First-principles data

With TM, we obtain for Ag2Cr2S6Sb(010) surface (C2/m) (16.1 Å film) (remark: doubtful: it includes the strain energy of another functional's geometry) an E_surf of 0.62 J m⁻². With r2SCAN meta-GGA, we obtain for a neutral Fe-on-Mn antisite defect in FeGaMn (I4mm) (27-atom cell, from the pure elements) (remark: doubtful: it includes the strain energy of another functional's geometry) an E_form of -0.12 eV. Calculations on Pt2Ta(010) surface (Immm) (9.8 Å film) with GGA-PBEsol yield a density of states N(E) averaged over approximately EF ± 0.2 eV of 0.781 states/eV per atom. With PET-OMat-S (machine-learned potential), we obtain for GeNSc2 (P6_3/mmc) a min. optical phonon freq. at Γ (imag. as negative) of 84.74 cm-1. Calculations on a neutral vacant Pd site (site 3 of 5) in Ag3Pd12Rh (P4/mmm) (32-atom cell) with r2SCAN meta-GGA yield a maximum spin magnetic moment on a single atom of 1.378 μ_B. Calculations on AlPd(110) surface (P2_13) (10.3 Å film) with optB88-vdW yield a WF of 4.60 eV. Calculations on FrK2As (Fm-3m) with PET-MAD-S 1.6 (machine-learned potential) yield a VRH shear modulus G of 8.55 GPa, a Young's modulus E in the Hill approximation of 22.74 GPa, a c11 of 32.62 GPa, a c12 of 17.13 GPa, a c44 of 9.13 GPa and a Hill-averaged Poisson ratio of 0.330. With GGA-PBEsol, we obtain for the (100) surface of Rh3Sn4 (C2/m) (6.3 Å film) a density of states N(E) averaged over approximately EF ± 0.2 eV of 0.598 states/eV per atom. With r2SCAN meta-GGA, we obtain for CaNbO3(100) surface (Pnma) (8.5 Å film) a WF of 2.86 eV. With r2SCAN+SOC, we obtain for PdPt4Zn5(101) surface (P4/mmm) (11.2 Å film) a calculated band-gap energy of 0.00 eV. With r2SCAN+rVV10, we obtain for BF6K2(010) surface (Cm) (7.8 Å film) an E_surf of 0.28 J m⁻². Calculations on Mg2SeTe (I-42d) with SCAN+rVV10 yield a volume of 29.4 Å³/atom. With HSE06 hybrid DFT, we obtain for a Sc dopant on a Zr site in Zn3Zr (P6_3/mmc) (1 in 6) (remark: doubtful: it includes the strain energy of another functional's geometry) a substitution energy of -0.07 eV. Calculations on CdMgSSe(010) surface (Pm) (10.4 Å film) with HSE06 hybrid DFT yield an E_surf of 0.44 J m⁻². With HSE06 hybrid DFT, we obtain for a neutral Sc vacancy (site 2 of 2) in Y2Sc2GaN5 (R3m) (30-atom cell) (remark: doubtful: the moment doesn't fit the electron count, so bands are partly filled on this k-mesh) a calculated widest DOS gap near the Fermi level EF of 1.420 eV, a calculated gap between the highest occupied and lowest unoccupied levels of 0.000 eV, a net spin magnetisation per cell of 2.5 μ_B and a maximum spin magnetic moment on a single atom of 0.358 μ_B. Calculations on a neutral vacant Au site in AuV (P4/nmm) (32-atom cell) with r2SCAN meta-GGA yield a density of states N(E) averaged over approximately EF ± 0.4 eV of 1.052 states/eV per atom. With HSE06 hybrid DFT, we obtain for Al3Ni4Zn(110) surface (P4/mmm) (10.1 Å film) a WF of 4.80 eV. With GGA-PBEsol, we obtain for Cd2MgSSe2(010) surface (Cmc2_1) (10.9 Å film) an EA of 4.26 eV. Calculations on Co8Nb2TaTi (P-4m2) with MS0 (remark: doubtful) yield a maximum spin magnetic moment on a single atom of 1.170 μ_B. With r2SCAN+rVV10, we obtain for a P dopant on a Ti site in ilmenite NiO3Ti (R-3) (1 in 8) (remark: not the ground state) a net spin magnetisation per cell of 15 μ_B and a maximum spin magnetic moment on a single atom of 1.639 μ_B. With GAM, we obtain for a Pd dopant on a Cu site (next to 4 Ag and 8 Cu) in AgCu3 (C2/m) (8.33% Pd) a density of states N(E) averaged over approximately EF ± 0.4 eV of 0.281 states/eV per atom. With PET-MAD-S 1.6 (machine-learned potential), we obtain for TiV2N (P4/nmm) a c44 of 53.06 GPa, a Hill-averaged Poisson ratio of 0.311, a polycrystalline longitudinal sound velocity of 7.108 km s⁻¹, a polycrystalline transverse sound velocity of 3.725 km s⁻¹ and an elastic Debye temperature θD of 548.5 K. Calculations on CuIn4Pt2(11-20) surface (R-3m) (4.3 Å film) with GGA-PBEsol yield a WF of 4.26 eV. With r2SCAN+D3(BJ), we obtain for the (010) surface of Cs2CaClI3 (Immm) (6.0 Å film) a valence band maximum below the vacuum level of 6.05 eV. In the lab, LaGaO3 (Pnma) shows a band gap of 4.4 eV (orthorhombic perovskite). With HSE06 hybrid DFT, we obtain for orthorhombic LaGaO3 (Pnma) a calculated band-gap energy of 5.45 eV. With HSE06 hybrid DFT, we obtain for Ca3In4Ni4(001) surface (I-43m) (7.7 Å film) a calculated band-gap energy of 0.00 eV. Calculations on Cd4SSeTe2 (I-4) with Stillinger-Weber (force field) yield a VRH shear modulus G of 25.85 GPa, a Young's modulus E in the Hill approximation of 65.88 GPa, a Γ-point frequency of the computational cell's topmost phonon branch of 339.7 cm-1, an enthalpy of mixing ΔH_mix from the I-42d end members Cd2SeTe and Cd2STe of 0.466 meV per atom, a Hill-averaged Poisson ratio of 0.274 and a polycrystalline longitudinal sound velocity of 3.829 km s⁻¹. Calculations on the neutral Be self-interstitial in BaBe2N2 (I4/mcm) (30-atom cell) with HSE06 hybrid DFT yield a calculated widest DOS gap near the Fermi level EF of 0.484 eV and a calculated gap between the highest occupied and lowest unoccupied levels of 0.000 eV. With HSE06+D3, we obtain for a neutral O vacancy (site 1 of 3) in BiTeO3I (P21/c) (24-atom cell) a calculated widest DOS gap near the Fermi level EF of 2.575 eV and a calculated gap between the highest occupied and lowest unoccupied levels of 2.575 eV. Calculations on Ti4InBiN2 (P-6m2) with PET-OMAD-S (machine-learned potential) yield a ΔHf of -1.12 eV atom⁻¹. Calculations on the (11-20) surface of RuCoNi2 (R-3m) (5.1 Å film) with PET-OMat-S (machine-learned potential) yield an E_surf of 2.36 J m⁻². Calculations on ZrFeNi4 (F-43m) with PBEsol+DMFT yield a largest persistent d-electron local moment in the paramagnet of 2.607 μ_B and a maximum instantaneous local moment of a d shell of 2.772 μ_B.